Calculated properties

compound & system & functional & remark & result \\
\hline
clean Ru(0001) surface & reaction Ru(dmbd)(CO)3 → Ru(dmbd)(CO)3* (between the inhibitors; Ru(dmbd)(CO)3 = tricarbonyl(2,3-dimethylbutadiene)ruthenium) at a full inhibitor layer of ethanol (bound by EtOH → C2H5O* + ½ H2; 5.7 per nm²), less one molecule per cell,, surface cell area 1.57 nm² & r2SCAN+rVV10 & not checked against measurements; other bonds change too; the inhibitors move aside, over an unknown barrier & E(adsorbed products) − E(separated reactants) -2.19 eV \\
elementary step SiI$_{3}$CH$_{2}$CHCH$_{2}$* → SiI$_{2}$CH$_{2}$CHCH$_{2}$* + I* at the Ni/Si-terminated (111) surface of NiSi & - & r2SCAN+rVV10//rev-vdW-DF2 & not checked against measurements & reaction energy E$_{rxn}$, non-interacting separate adsorbates -1.98 eV \\
TiN(111) surface with a full O monolayer at bulk-continuation N sites, one in three O present as O-H & reaction O-H* + SiMe2(NMe2)2 → O-SiMe2(NMe2)* + HNMe2 (SiMe2(NMe2)2 = bis(dimethylamino)dimethylsilane), surface cell area 0.93 nm² & rev-vdW-DF2//r2SCAN+rVV10 & not checked against measurements & ΔE, separated reactants → separated products -0.93 eV \\
Al(N(CH$_{3}$)$_{2}$)3Cl* → Al(N(CH$_{3}$)$_{2}$)3* + Cl* on the Al-terminated Al$_{3}$Ta(110) surface & - & rev-vdW-DF2 & this method puts whole depositions too far uphill & reaction energy E$_{rxn}$, non-interacting separate adsorbates -0.28 eV \\
dissociation of adsorbed SiN into adsorbed N and Si on Rh(211) & - & optB88-vdW//rev-vdW-DF2 & not checked against measurements & reaction energy E$_{rxn}$, non-interacting separate adsorbates -0.56 eV \\
amorphous SiO2 with 4.1 OH per nm² & reaction O-[C3H9Si]* + Ru(EtCp)2 → O-Ru(EtCp)* + [C3H9Si]EtCp (Ru(EtCp)2 = bis(ethylcyclopentadienyl)ruthenium) at a full inhibitor layer of (dimethylamino)trimethylsilane (bound by SiMe3(NMe2) + H* → SiC3H9* + C2H7N; 2.8 per nm²), less one molecule per cell,, 1.45 nm² cell & r2SCAN+rVV10 & not checked against measurements; one patch of a glass that a learned potential made; the slab has a lower form & E(adsorbed products) − E(separated reactants) 2.73 eV \\
SiIOCH$_{3}$* → CH$_{3}$O* + SiI* on Si-terminated TaSi$_{2}$(10$\bar{1}$2) & - & rev-vdW-DF2 & not checked against measurements; a pose with a barely broken bond is lower & reaction energy E$_{rxn}$, non-interacting separate adsorbates -0.53 eV \\
elementary step Mo(C$_{2}$H$_{5}$)* + * → Mo* + C$_{2}$H$_{5}$* on Mo(110) & - & optB88-vdW//rev-vdW-DF2 & this method puts whole depositions too far uphill & reaction energy E$_{rxn}$, non-interacting separate adsorbates -0.32 eV \\
the reaction AlFI2* → AlFI* + I* on Al/Ni-terminated NiAl(110) & - & r2SCAN+rVV10//rev-vdW-DF2 & this method puts whole depositions too far uphill; a bond is so stretched that an adsorbate may be little more than its pieces & reaction energy E$_{rxn}$, non-interacting separate adsorbates -0.07 eV \\
bare tetragonal W2N(001), of the β-Mo2N type & reaction aniline → NHPh* + H* (by N-H scission, on the surface's metal atoms), surface cell area 1.46 nm² & optB88-vdW//r2SCAN+rVV10 & not checked against measurements; its electronic state is in doubt; the slab has a lower form & E(adsorbed products) − E(separated reactants) -3.33 eV \\
a-HfO$_{2}$ & reaction Hf-O + HF → Hf-F + H-O of one molecule with one Hf-O bond, for one 2.08 Å Hf–O bond chosen for its low-energy transition state, attacked Hf coordinated by 6 O, leaving O by 3 Hf, Hf–O–Hf angles 106° and 147° to that bond & PBE0-D3(BJ) on r2SCAN+rVV10 geometries & the same calculation in r2SCAN+rVV10 missed its lab check on reaction energies; a learned potential made the glass; other bonds change too; the search is unsure in glasses with a metal; the molecule falls apart with no barrier; the attacked bond doesn't fully break & reaction energy ΔE referenced to the isolated molecule and the bare glass, negative if favorable -1.00 eV \\
the reaction SiCl3* → SiCl2* + Cl* on Si-terminated C54-TiSi2(111) & - & r2SCAN+rVV10//rev-vdW-DF2 & not checked against measurements & reaction energy E$_{rxn}$, non-interacting separate adsorbates 0.09 eV \\
amorphous Si$_{3}$N$_{4}$ surface with 4.3 NH$_{2}$ nm⁻² and 4.3 NH nm⁻² & reaction Hthd → thd* + H* (by O-H scission, opening one of the surface's Si-N bonds; Hthd = 2,2,6,6-tetramethyl-3,5-heptanedione (enol)), surface cell area 2.33 nm² & optB88-vdW//r2SCAN+rVV10 & not checked against measurements; its edge-sharing tetrahedra may be unusually reactive; one patch of a glass that a learned potential made; the slab has a lower form & E(adsorbed products) − E(separated reactants) -0.78 eV \\
WOCl$_{4}$* + Si(CH$_{3}$)$_{3}$* → WOCl$_{3}$* + SiCl(CH$_{3}$)$_{3}$* on W(110) & - & r2SCAN+rVV10//rev-vdW-DF2 & this method puts whole depositions too far uphill & reaction energy E$_{rxn}$, non-interacting separate adsorbates 0.53 eV \\
the reaction TiCpCl2* + Al(CH3)2Cl2* → Ti(CH3)CpCl2* + Al(CH3)Cl2* on Al-terminated Al3Ti(110) & - & RPBE//rev-vdW-DF2 & this method puts whole depositions too far uphill & reaction energy E$_{rxn}$, non-interacting separate adsorbates 0.88 eV \\
the reaction (CH3)3CN* → CH3C(CH2)(CH3)N* + H* on Si-terminated Mo5Si3(110) & - & r2SCAN+rVV10//rev-vdW-DF2 & not checked against measurements & reaction energy E$_{rxn}$, non-interacting separate adsorbates 0.02 eV \\
the reaction COH* → CO* + H* on Mo/N-terminated β-Mo2N(001) & - & optB88-vdW//rev-vdW-DF2 & not checked against measurements & reaction energy E$_{rxn}$, non-interacting separate adsorbates -0.70 eV \\
H-covered Si(110) & reaction SiHSiH3(g) + H* → SiH2(SiH3)* (insertion in a surface bond) at a surface Si atom, 1.25 nm² cell & rev-vdW-DF2//r2SCAN+rVV10 & not checked against measurements; a structure isn't fully relaxed & reaction energy ΔE, separated reactants → product -2.68 eV \\
hydroxylated rutile SnO2(110), with 4.7 terminal OH and 4.7 bridging OH per nm² & etch step *Sn + *OH + HCl(g) → *Sn-Cl + H2O(g) (HCl turning OH into H2O), 1.29 nm² supercell & r2SCAN+rVV10 & not checked against measurements; sensitive to the slab's thickness & E$_{rxn}$, isolated reactants to isolated products -0.39 eV; lowest reaction energy found among the sites, separated reactants to separated products -0.39 eV \\
clean Pt(111) surface & reaction Hf(NEtMe)4 → Hf(NEtMe)3* + NEtMe* (Hf(NEtMe)4 = tetrakis(ethylmethylamido)hafnium), surface cell area 1.07 nm² & RPBE//r2SCAN+rVV10 & not checked against measurements; its electronic state is in doubt & E(adsorbed products) − E(separated reactants) 0.46 eV \\
CH$_{2}$NH$_{2}$(a) → CH$_{2}$(a) + NH$_{2}$(a) on the iridium (111) surface & - & r2SCAN+rVV10//rev-vdW-DF2 & not checked against measurements & reaction energy E$_{rxn}$, non-interacting separate adsorbates 0.26 eV \\
reaction AlBr* → Al* + Br* on Al-terminated γ-TiAl(110) & - & rev-vdW-DF2 & this method puts whole depositions too far uphill & reaction energy E$_{rxn}$, non-interacting separate adsorbates 0.79 eV \\
otherwise clean GaN(10-10), strained by +3.0% in its plane & reaction H* + H* → H2(g) (recombinative desorption) at two bonded surface atoms (Ga-H and N-H), 1.40 nm² cell & ωB97M-V//r2SCAN+rVV10 & not checked against measurements & reaction energy to the separated products 1.96 eV; energy change of reaction up to the adsorbed products 1.80 eV; desorption energy of the gas-phase product 0.16 eV \\
amorphous Al2O3 with 7.2 OH per nm² & reaction O-H* + Mo(NMe2)4 → O-Mo(NMe2)3* + HNMe2 (Mo(NMe2)4 = tetrakis(dimethylamido)molybdenum), 1.11 nm² cell & rev-vdW-DF2//r2SCAN+rVV10 & not checked against measurements; one patch of a glass that a learned potential made; the slab has a lower form & ΔE, separated reactants → separated products -0.61 eV; reaction energy between isolated reactants and isolated products, surface annealed -1.14 eV \\
SiBr$_{2}$CH$_{3}$* → CH$_{3}$* + SiBr$_{2}$* on Si-terminated Mo$_{3}$Si(110) & - & r2SCAN+rVV10//rev-vdW-DF2 & not checked against measurements & reaction energy E$_{rxn}$, non-interacting separate adsorbates 0.37 eV \\
hydrogenated amorphous silicon carbonitride (SiCN:H) with 39% H (modelled as Si36N22C28H54) & reaction Si-H + HBr → Si-Br + H2 of one molecule with one Si-H bond, at one 1.5 Å bond picked for a low transition state, with the attacked Si bonded to 1 H, 2 N and 1 C, and the leaving H to 1 Si & r2SCAN on r2SCAN+rVV10 geometries & the same calculation in r2SCAN+rVV10 missed its lab check on reaction energies; the glass is a bond-switching model & reaction energy ΔE (from the isolated molecule and bare glass, byproduct released as gas, negative if favorable) -0.86 eV \\
a-SrTiO$_{3}$ & reaction Sr-O + H2O → Sr-OH + H-O of one molecule with one Sr-O bond, at one typical 2.65 Å bond of the attacked SrO7 unit, leaving-group O attached to 1 Ti and 3 Sr, its other bonds at 101°, 116° and 125° to this one & PBE0-D3(BJ) on r2SCAN+rVV10 geometries & the same calculation in r2SCAN+rVV10 missed its lab check on reaction energies; a learned potential made the glass; other bonds change too; the search is unsure in glasses with a metal & reaction energy ΔE referenced to the isolated molecule and the bare glass, negative if favorable -0.43 eV \\
dissociation of CH$_{2}$CH* into CH$_{2}$C* and H* on N-terminated ε-TaN(10$\bar{1}$1) & - & r2SCAN+rVV10//rev-vdW-DF2 & not checked against measurements & reaction energy E$_{rxn}$, non-interacting separate adsorbates -0.27 eV \\
amorphous InGaZnO$_{4}$ with 6.9 OH groups per square nanometer & reaction O-H* + O-AlMe(OiPr)* → (O)2Al(OiPr)* + CH4 (later ligand exchange; following O-H* + AlMe2(OiPr) → O-AlMe(OiPr)* + CH4; the grafted Al is bonded to two O of the surface), 1.16 nm² supercell & HSE06-D3(BJ)//r2SCAN+rVV10 & not checked against measurements; one patch of a glass that a learned potential made & reaction energy to the separated products 0.90 eV; ΔE$_{rxn}$ (separated products, best site found) 0.57 eV; energy change of reaction up to the adsorbed products 0.68 eV; desorption energy of the gas-phase product 0.22 eV \\
amorphous ZrSiO4 & reaction Si-O + H2O → Si-OH + H-O of one molecule with one Si-O bond, at one 1.67 Å bond picked for a low transition state, with the attacked Si bonded to 4 O, and the leaving O to 1 Si and 2 Zr at angles of 98° and 105° to the bond & r2SCAN+rVV10 & this method missed its lab check on reaction energies; a learned potential made the glass; the search is unsure in glasses with a metal & reaction energy ΔE referenced to the isolated molecule and the bare glass, negative if favorable -0.63 eV \\
reaction AlH2* + CuI* → AlH2I* + Cu* on Cu(111) & - & r2SCAN+rVV10//rev-vdW-DF2 & this method puts whole depositions too far uphill & reaction energy E$_{rxn}$, non-interacting separate adsorbates 0.05 eV \\
CH$_{3}$C(C)CH* → CH$_{3}$CC* + CH* on Al-terminated RuAl(100) & - & rev-vdW-DF2 & not checked against measurements & reaction energy E$_{rxn}$, non-interacting separate adsorbates 0.97 eV \\